According to DFT (PBEsol), CoPtCu10 (C2/m) (pressurized to 1.5 GPa) has a magnetization M of 0.10 Bohr magnetons per atom. According to HSE06 hybrid DFT, MgFePt2 (P4/mmm) (+0.5% biaxial strain in the (001) plane) has a magnetization M of 1.02 Bohr magnetons per atom. According to HSEsol, Hf2Mn3Ir (R-3m) (-2% biaxial strain in the (11-20) plane) (remark: not the ground state) has a magnetization M of 1.37 Bohr magnetons per atom. At the DFT (PBEsol) level, ZrVRu2 (P4/mmm) shows a magnetization M of 0.15 Bohr magnetons per atom. According to r2SCAN+rVV10, B2 NiMn (Pm-3m) (+3% axial strain in the [111] direction) has a magnetization M of 2.41 Bohr magnetons per atom. According to r2SCAN meta-GGA, Mg2OsRuO8 (P2) has a magnetization M of 0.16 Bohr magnetons per atom. According to TASK, Tl4IrO4 (C2/m) has a magnetization M of 0.33 Bohr magnetons per atom. According to HSE06 hybrid DFT, Sc5Co4Ni (P4/mmm) has a magnetization M of 0.14 Bohr magnetons per atom.